Computed values

- MgHgTe2 in R3m, No. 160, (11-20) slab, 6.9 Å slab: LDA (remark: doubtful: it includes the strain energy of another functional's geometry) surface energy 0.36 J/m2
- mitrofanovite Pt3Te4 in R-3m, No. 166, (10-11) slab, 3.4 Å slab: PBEsol (remark: doubtful: it includes the strain energy of another functional's geometry) surface energy 0.69 J/m2
- InAlB2Sb4 in Cm, (010) surface, 4.0 Å film: r²SCAN (remark: doubtful: it includes the strain energy of another functional's geometry) surface energy 0.34 J/m2
- sinoite (disilicon dinitride oxide), (0 1 0) slab, 8.3 Å slab: PBEsol (remark: doubtful: it includes the strain energy of another functional's geometry) surface energy 2.16 J/m2
- CrVH in Cm, No. 8, (0 1 0) slab, 4.3 Å slab: LDA (remark: doubtful: it includes the strain energy of another functional's geometry) surface energy 3.33 J/m2
- B3SbAs2 in Imm2, No. 44, (0 1 0) slab, 20.9 Å slab: PET-OMat-S (machine-learned potential) surface energy 1.48 J/m2
- VScSi2 in Pmn21, No. 31, (1 0 0) slab, 3.6 Å slab: rSCAN (remark: doubtful: it includes the strain energy of another functional's geometry) surface energy 1.77 J/m2
- Cd3SSe2 in Cmc21, (110) surface, 4.2 Å film: LAK (remark: doubtful: it includes the strain energy of another functional's geometry) surface energy 0.35 J/m2
- Li4Cl3Br in C2/m, No. 12, (0 1 0) slab, 9.1 Å slab: r²SCAN (remark: doubtful: it includes the strain energy of another functional's geometry) surface energy 0.37 J/m2
- AlBN2 in P3m1, (11-20) surface, 5.7 Å film: r2SCAN+rVV10 (remark: doubtful: it includes the strain energy of another functional's geometry) surface energy 1.01 J/m2
- SnFe3 in P63/mmc, No. 194, (0001) slab, 6.4 Å slab: PBEsol surface energy 1.68 J/m2
- Bi2O2Se in I4/mmm, (101) surface, 3.7 Å film: r²SCAN (remark: doubtful: it includes the strain energy of another functional's geometry) surface energy 0.41 J/m2
- FeCo in Cmme, No. 67, (0 0 1) slab, 7.9 Å slab: WC surface energy 3.11 J/m2
- layered hexagonal aluminum nitride, (10-10) slab, 5.7 Å slab: WC (remark: doubtful: it includes the strain energy of another functional's geometry) surface energy 1.99 J/m2
- WCu5 in P6322, (10-10) surface, 11.7 Å film: r²SCAN (remark: doubtful: it includes the strain energy of another functional's geometry) surface energy 2.26 J/m2
- CuCo2 in P-3m1, No. 164, (11-20) slab, 4.9 Å slab: PBEsol surface energy 2.54 J/m2
- Sc2YN3 in Cmcm, No. 63, (0 0 1) slab, 9.3 Å slab: MACE-MPA-0 (machine-learned potential) surface energy 1.14 J/m2
- NiCoFe2 in P4/mmm, No. 123, (1 1 0) slab, 6.2 Å slab: AM05 (remark: doubtful: it includes the strain energy of another functional's geometry) surface energy 2.62 J/m2
- ZnMn in Pm-3m, No. 221, (1 1 0) slab, 4.2 Å slab: PBE (remark: doubtful: it includes the strain energy of another functional's geometry) surface energy 1.45 J/m2
- TiVO4 in Cmmm, No. 65, (0 1 0) slab, 6.5 Å slab: PBE (remark: doubtful: it includes the strain energy of another functional's geometry) surface energy 0.15 J/m2
- HgNa2O2 in I4/mmm, No. 139, (1 1 0) slab, 4.9 Å slab: vdW-DF-cx (remark: doubtful: it includes the strain energy of another functional's geometry) surface energy 0.48 J/m2
- InNi2Ti2 in P42/mnm, No. 136, (1 0 0) slab, 10.3 Å slab: PBEsol surface energy 2.18 J/m2
- MgSnO2 in P4/nmm, No. 129, (1 0 0) slab, 6.2 Å slab: PBE+D3 (remark: doubtful: it includes the strain energy of another functional's geometry) surface energy 0.95 J/m2
- silver (Ag) in Fm-3m, No. 225, (1 1 0) slab, 17.6 Å slab: PBE surface energy 0.86 J/m2 [expt.: Ag (Fm-3m): mean surface energy 1.14 J/m² (crystal-vapor)]